Calculated properties

We ran HSE06+D3 on V2SeS3N6Cl4 [P1] and found that its atomic volume is 19.8 Å³/atom. We ran PBEsol on AgSbSe [Pnma] and found that its atomic volume is 28.5 Å³/atom.